Compound, Space group, System, Method, Heat of formation [eV atom⁻¹]
Fe2Si2U, "I4/mmm, tetragonal", spin-unpolarized, r²SCAN, -0.35
Mg4Ga3B6, R-3m, -, r²SCAN, -0.13